Calculations on a-Ti0.50Si0.50/Si (contact sample 20, dopant: In_Si, plane 2, site 4, NN: 4 Si) with PET-MAD (a learned potential, unrelaxed) yield a segregation energy E_seg from the bulk of -0.518 eV.
Calculations on the Ga atom moving along O-Si⁴⁺-O around site no. 14 (Si-O-Si bridges of 131° and 157°) at the interface between Si(110) and SiO2 in structural model A under a strain of -1.2% with PET-MAD (a learned potential) yield a formation energy with respect to the atom in crystalline silicon of 3.83 eV and a net energy change on hopping of -3.19 eV.
With LDA (SIESTA, on a learned potential's structure, single-ζ), we obtain for a (10-11) grain boundary in Ru with O for its tight atom a grain boundary specific resistivity of 0.5334 fΩ m².
Calculations on the S impurity occupying Ge site 2 in the amorphous Ni0.50Ge0.50 contact film on Ge (sample 3, neighbouring atoms: 2 Ni and 3 Ge) with PET-MAD (a learned potential, unrelaxed) yield a segregation energy E_seg from the bulk of -1.69 eV.
With PET-MAD (a learned potential), we obtain for a Ru (10-11) GB with C and O co-segregated to interstice 2 and the compressed substitutional site respectively an energy of segregation per defect of -0.843 eV, a grain boundary energy of -1.65 J/m2 and an excess volume per unit grain boundary area of 1.31 Å.
Calculations on S for Ge in the film (site 1, with 5 Ti and 1 Ge as neighbours) at a contact of amorphous Ti0.50(Si,Ge)0.50 on Si0.5Ge0.5, sample 13 with r2SCAN (VASP, relaxed) yield a segregation energy E_seg from the bulk of -2.83 eV, a change in electron barrier height (ΔΦB,n) of 0.109 eV and an excess volume introduced by the dopant of 1.08 Å³.
Calculations on Se substituting for Si in the film (site 6, 7 Ti and 2 Si neighbors) of the amorphous Ti0.50Si0.50/Si contact (wide sample 3) with a tunnelling model on HSE06 with spin–orbit coupling yield a decimal logarithm of the specific contact resistivity in ohm cm² of -9.22.
With PET-MAD (a learned potential), we obtain for the Si atom jump along Si(0)–Si(2+)–O (entry 46, d(Si–Si) = 2.34 Å, θ(Si–O–Si) = 150°) in Si(001)/SiO2 interface model B at a strain of +1.4% a net energy change on hopping of -0.858 eV and a migration barrier of 0.0190 eV.
Calculations on O2 on clean Co(0001) under +4% strain with the mean of r2SCAN and BEEF-vdW yield an activation energy for O2 dissociation of 0.00 eV, a dissociative ΔE_ads of O2 of -5.31 eV and a work function before O2 adsorption of 4.78 eV.
With PET-MAD (a learned potential), we obtain for O2 on O-covered Cr(110) (θO = 3/4 ML) at a strain of -3% an activation energy for O2 dissociation of 0.00 eV and a dissociative ΔE_ads of O2 of -6.95 eV.
Calculations on the O/Ru(0001) system after a total O2 exposure of 3 L at T = 350 K with the mean of r2SCAN and BEEF-vdW yield a differential adsorption energy ΔE_diff of the last O adatoms of -2.26 eV and an average E_ads of O of -2.79 eV.
Calculations on Ga hopping along Si³⁺-Ge(for Si³⁺)-O at a Si(001)/SiO2 interface, model B (entry 1: Si-Si 2.26 Å, Si-O-Si 123°) with PET-MAD (a learned potential) yield a net energy change on hopping of -2.77 eV and a migration barrier of 0 eV.
Calculations on a 2-fold supercell of the Σ5(210) copper grain boundary with carbon segregated to interstitial position 1 and the host atom at the spacious site removed with PET-MAD (a learned potential) yield an energy of segregation per defect of -0.402 eV, a grain boundary energy of 1.19 J/m2 and an excess volume per unit grain boundary area of 0.761 Å.
Calculations on the S-decorated (10-11) grain boundary of Ru (interstitial site no. 1) with PET-MAD (a learned potential) yield an energy of segregation per defect of -0.218 eV, a grain boundary energy of 0.134 J/m2 and an excess volume per unit grain boundary area of 1.04 Å.
With PET-MAD (a learned potential), we obtain for O hopping along Si²⁺-NH(for O)-Si²⁺ at a Si(001)/SiO2 interface, model A (across 10: Si-O-Si 139°) at +6.0% strain a formation energy with respect to the atom in crystalline silicon of 2.15 eV and a migration barrier of 1.23 eV.
Calculations on oxygen on +2%-strained Pt_ML/Rh/Ru(0001) with PET-MAD (a learned potential) yield an O adsorption energy at 1/4 ML coverage of -1.71 eV, an incremental adsorption energy of O from 1/4 to 1/2 ML coverage of -1.14 eV, an adsorption energy of oxygen on increasing the coverage from 1/2 to 1 ML of 0.0488 eV and a vertical vibrational frequency of oxygen at a coverage of 1/4 monolayer of 428 cm^-1.
Calculations on the Ir Σ5(310) GB with Si_i (site 1) + H_i (site 2) with PET-MAD (a learned potential) yield an energy of segregation per defect of -0.933 eV and an excess volume per unit grain boundary area of 0.856 Å.
With r2SCAN (our DFT code, on a learned potential's structure), we obtain for a Σ = 13 (510) tungsten grain boundary with B inserted into interstice 1 a grain boundary specific resistivity of 1.076 fΩ m².
With HSE06 (our DFT code, unrelaxed), we obtain for the As impurity occupying Si site 5 in the amorphous Ti0.50Si0.50 contact film on Si (sample 4, neighbouring atoms: 7 Ti and 1 Si) a segregation energy E_seg from the bulk of -0.853 eV and a change in electron barrier height (ΔΦB,n) of -0.120 eV.
Calculations on the Cu Σ5(210) STGB with DFT (r2SCAN) yield a grain boundary energy of 1.01 J/m2, an excess volume per unit grain boundary area of 0.339 Å and a grain boundary specific resistivity of 0.1409 fΩ m².
With PET-MAD (a learned potential), we obtain for a Σ13(510) grain boundary in molybdenum with sulfur replacing the host atoms at the expanded site and the compressed site an energy of segregation per defect of -2.30 eV, a grain boundary energy of -1.22 J/m2 and an excess volume per unit grain boundary area of 1.29 Å.
Calculations on a Σ5(310) grain boundary in Mo with C in hole 1 and C in hole 2, in a 2-fold cell with r2SCAN (our DFT code, relaxing) yield an energy of segregation per defect of -1.98 eV and an excess volume per unit grain boundary area of 0.580 Å.
Calculations on a-Ti0.50Si0.50/Si (contact sample 14, dopant: Ga_Si, plane 3, site 1, NN: 4 Si) with HSE06 with spin–orbit coupling (remark: the film changed) yield a segregation energy E_seg from the bulk of -1.35 eV and a change in electron barrier height (ΔΦB,n) of 0.375 eV.
With a tunnelling model on HSE06 with spin–orbit coupling, we obtain for the Sn-doped a-Ni0.50(Si,Ge)0.50/Si0.5Ge0.5 contact (sample 2, dopant on Ge site 4 in plane 3, next to 4 Si) a decimal logarithm of the specific contact resistivity in ohm cm² of -8.65.
With r2SCAN (our DFT code, vacuum ang: 20), we obtain for O2 on O/Ti(0001) (3/8 ML O*, remote from the pair) an activation energy for O2 dissociation of 0.00 eV, a dissociative ΔE_ads of O2 of -11.8 eV and a work function before O2 adsorption of 4.34 eV.
With the mean of r2SCAN and BEEF-vdW, we obtain for O adsorbed on monolayer Ru on Ag(111) under -3% strain an O adsorption energy at 1/4 ML coverage of -3.73 eV, an incremental adsorption energy of O from 1/4 to 1/2 ML coverage of -3.34 eV, an adsorption energy of oxygen on increasing the coverage from 1/2 to 1 ML of -2.39 eV, a ΔΦ at 1/4 ML of -0.14 eV, a vertical vibrational frequency of oxygen at a coverage of 1/4 monolayer of 363 cm^-1 and an energy cost of switching the first and second atomic layers with O on the surface of 1.3 eV per atom.
Calculations on N hopping along Si¹⁺-B(for O)-As(for Si³⁺) at a Si(001)/SiO2 interface, model B (across 31: Si-O-Si 167°) at +8.5% strain with charge +1 with HSE06 (CP2K, on relaxed structures, mesh: 1) yield a net energy change on hopping of -0.169 eV and a migration barrier of 2.60 eV.
Calculations on H3Sn–SeH bond insertion by SiH(NH2) with ωB97M-V (PySCF) yield an E_bind of the complex of 19.34 kJ/mol, a barrier to insertion of 4.44 kJ/mol and a ΔE_rxn of -158.80 kJ/mol.
Calculations on a (10-15) grain boundary in Ru with C in hole 1 and C in hole 3 and S for its tight atom with PET-MAD (a learned potential) yield an energy of segregation per defect of -1.15 eV, a grain boundary energy of 0.0252 J/m2 and an excess volume per unit grain boundary area of 0.736 Å.
With PET-MAD (a learned potential), we obtain for an atom of beryllium migrating along Si(0)–Si(II)–O at the model A (001) Si–SiO2 interface (entry 15, 2.34 Å Si–Si bond, 138° Si–O–Si angle) a net energy change on hopping of 1.30 eV and a migration barrier of 1.35 eV.
Calculations on O hopping along O-Si⁴⁺-O at a thick Si(001)/SiO2 interface, model D (around 16: Si-O-Si 131° and 139°) with PET-MAD (a learned potential) yield a net energy change on hopping of 0.0895 eV and a migration barrier of 0.621 eV.
Calculations on Se hopping along Ge(for Si⁰)-Si²⁺-O at a Si(001)/SiO2 interface, model B (entry 21: Si-Si 2.35 Å, Si-O-Si 142°) at -1.5% strain with PET-MAD (a learned potential) yield a net energy change on hopping of 2.25 eV and a migration barrier of 3.39 eV.